{"formula": "LiAlC", "sg": "Pnma", "case": "carriers: electrons", "xc": "a model fitted to full electron-phonon transport (PBEsol, on bands fitted to HSE06's)", "peak thermoelectric power factor for electron doping [μW/(cm K²)]": 58}
{"formula": "BeGa₂SnAs₄", "sg": "I-4, No. 82", "case": "carriers: electrons", "xc": "a model fitted to full electron-phonon transport (PBEsol, on bands fitted to HSE06's, with spin-orbit coupling)", "remark": "not converged", "peak thermoelectric power factor for electron doping [μW/(cm K²)]": 38}
{"formula": "Ag₂HgSiTeS₃", "sg": "Cm, No. 8", "xc": "a model fitted to full electron-phonon transport (PBEsol, on bands fitted to HSE06's, with spin-orbit coupling)", "peak thermoelectric power factor for electron doping [μW/(cm K²)]": 6}
{"formula": "Cu₂InGaO₄", "sg": "P-3m1, No. 164", "xc": "a model fitted to full electron-phonon transport (PBEsol, on bands fitted to HSE06's)", "peak thermoelectric power factor for electron doping [μW/(cm K²)]": 6}